| Crystal | Symmetry | System | Theory | Remark | Result |
|---|---|---|---|---|---|
| NaH$_2$As$_3$O$_9$ | P-1, No. 2 | - | r2SCAN+rVV10 | - | formation energy -1.39 eV per atom |
| (0 0 1) Fe$_3$CrV$_4$O$_{16}$ surface | C2, No. 5 | - | r2SCAN+U | - | E$_{surf}$ 0.72 J/m² |
| (0 0 1) PaSc$_3$Ru$_3$ surface | I4mm, No. 107 | - | r2SCAN | - | E$_{surf}$ 0.81 J/m² |
| (2 0 1) BaLa$_2$PdO$_5$ surface | P4/mbm, No. 127 | - | r2SCAN | - | E$_{surf}$ 1.26 J/m² |
| BaPdAl$_4$ | Pmma, No. 51 | - | r2SCAN | - | r.m.s. velocity on the Fermi surface 5.95 10⁵ m/s; a-axis plasma energy ħω_p 2.92 eV; plasma frequency along the b axis 3.37 eV; unscreened plasma frequency along c 3.69 eV |
| V$_6$FeSi | Pm-3, No. 200 | - | r2SCAN | - | bulk elastic modulus 192 GPa |
| Ta$_{11}$OsSi$_{24}$ | C2, No. 5 | - | r2SCAN | - | magnetic moment 0.00 μB/atom |
| (0 0 1) InSbSe surface | Pnma, No. 62 | - | r2SCAN+rVV10 | - | E$_{surf}$ 0.46 J/m² |
| Mg$_{11}$Cd$_4$ZnTe$_{16}$ | I-42m, No. 121 | - | HSEsol | - | calculated energy gap 2.62 eV |
| BaCu$_6$P$_2$ | P4/mmm, No. 123 | - | r2SCAN | - | formation energy -0.38 eV per atom |
| (10-10) Cu$_3$Sn surface | P6$_3$/mmc, No. 194 | - | the study of adsorption in HSE06 (starting from r2SCAN's structures) | - | sulfur adsorption energy calculated with the HSE06 hybrid functional -0.767 eV |
| Ni$_2$Ga$_3$ | P-3m1, No. 164 | - | r2SCAN | - | D$_{calc}$ 7.98 g cm⁻³; E$_{hull}$ (compound itself excluded from the hull) -36 meV per atom; cohesive energy per atom 3.98 eV per atom; D(E$_F$) 0.26 per eV per atom |
| Nb$_2$IrTe$_6$ | P-31m, No. 162 | - | r2SCAN+rVV10 | - | magnetic moment 0.15 μB/atom |
| (2 1 1) YHg surface | Pm-3m, No. 221 | - | r2SCAN+rVV10 | - | E$_{surf}$ 1.28 J/m² |
| Al2SiS | I-42d | - | r2SCAN+rVV10 | - | (001) surface energy (lowest-energy termination) 1.111 J/m² |
| CsGaO2 | Fd-3m | neutral O vacancy, O-rich | HSE06 | - | ΔE$_f$ 4.25 eV |
| (01-12) Ge$_3$TeSe$_2$ surface | P3m1, No. 156 | - | band alignment in G0W0 (on r2SCAN's bands) | a learned potential puts a cut that couldn't be used 0.15 J/m² lower | E$_{vac}$ − E$_{VBM}$ at the G0W0 level 5.19 eV; E$_{vac}$ − E$_{CBM}$ (G_0W_0) 4.43 eV; G0W0 driving force for photocatalytic hydrogen evolution at pH 7 -0.41 eV; OER overpotential χ(O₂) supplied by the G₀W₀ valence band edge at pH 7 -0.06 eV; min(HER margin, OER margin) at pH = 7 (G0W0, lowest-energy facet) -0.41 eV |
| AgHg2F3 | C2/m | - | HSE06 | - | calculated energy gap 1.71 eV |
| Pd5Ga2Si | Pbam | (201) surface, slab: large | BEEF-vdW, on RPBE's structures | - | adsorption energy ΔE_H calculated with the BEEF-vdW functional -0.07 eV; adsorption energy ΔE_S calculated with the BEEF-vdW functional -1.15 eV; E$_{ads}$(H) − E$_{ads}$(S) (BEEF-vdW) 1.09 eV |
| HfTi4Se10 | P-3m1 | - | r2SCAN+rVV10 | - | D$_{calc}$ 5.66 g cm⁻³; E$_{hull}$ (compound itself excluded from the hull) 12 meV per atom; cohesive energy per atom 4.90 eV per atom; D(E$_F$) 0.12 per eV per atom |
| (2 3 1) HfRuSi surface | Ima2, No. 46 | - | the study of adsorption in HSE06 (starting from r2SCAN's structures) | - | hydrogen adsorption energy calculated with the HSE06 hybrid functional -1.253 eV |
| (3 0 1) LaTi$_7$Ta$_8$C$_{16}$ surface | P-1, No. 2 | - | r2SCAN | - | E$_{surf}$ 1.29 J/m² |
| Mg$_3$Al$_9$O$_{15}$N | Pm, No. 6 | - | r2SCAN | - | bulk elastic modulus 207 GPa |
| (0 1 0) Ba$_3$Al$_2$Si$_3$ surface | Cmcm, No. 63 | - | r2SCAN | on (010), C next to Ba, H to Ba and Si | r²SCAN barrier height ΔE‡ for dissociating adsorbed CH$_4$ 1.14 eV; r2SCAN E$_{act}$ for surface dissociation of CH$_4$ (gas-phase initial state) 1.015 eV; r2SCAN dissociative adsorption energy of CH$_4$ (adjacent fragments) 0.42 eV; CH$_4$ dissociation TS energy (r2SCAN) 1.01 eV |
| HfZrO$_4$ | P2$_1$/c, No. 14 | - | r2SCAN | - | D$_{calc}$ 7.27 g cm⁻³; E$_{hull}$ (compound itself excluded from the hull) 52 meV per atom; cohesive energy per atom 7.62 eV per atom |
| LaPd$_2$Au | P4/mmm, No. 123 | - | r2SCAN | - | calculated energy gap 0.00 eV |
| ScMo$_2$Al$_4$ | I4/mmm, No. 139 | - | r2SCAN | - | D$_{calc}$ 4.96 g cm⁻³; E$_{hull}$ (compound itself excluded from the hull) 7 meV per atom; cohesive energy per atom 4.64 eV per atom; D(E$_F$) 0.44 per eV per atom |
| ScInS$_3$ | I4$_1$md, No. 109 | - | r2SCAN | - | r2SCAN-calculated ε$_{inf}$ 6.36 |
| Ta6Nb | R-3 | (21-31) surface | r2SCAN | on (21−31), next to Nb and Ta | r²SCAN barrier height ΔE‡ for dissociating adsorbed NH$_3$ 0.58 eV; r2SCAN dissociative adsorption energy of NH$_3$ (adjacent fragments) -2.53 eV; NH$_3$ dissociation TS energy (r2SCAN) -0.412 eV |
| Sr$_{23}$ZnZr$_4$O$_{32}$ | Cm, No. 8 | - | a learned potential, on a structure that the potential relaxed and DFT didn't | - | V$_{MLIP}$ (MLIP-relaxed geometry, not DFT-relaxed) 17.10 Å³ per atom; MLIP formation energy (MLIP-relaxed structure, no DFT relaxation) -3.189 eV per atom; ML-potential decomposition energy (negative if stable, structure relaxed by the potential and not by DFT) 47 meV per atom |
| cadmium(II) sulfate | #63 | - | HSE06 | - | magnetic moment 0.00 μB/atom |
| Mn$_3$Ga$_2$Al$_2$ | C2/m, No. 12 | - | r2SCAN | - | bulk elastic modulus 99 GPa |